DFT results

At the r2SCAN level, the 193Ir Mössbauer spectrum of CaGaIr2Ti (No. 119) shows an isomer shift against Ir metal (Ir) of 2.00 mm/s.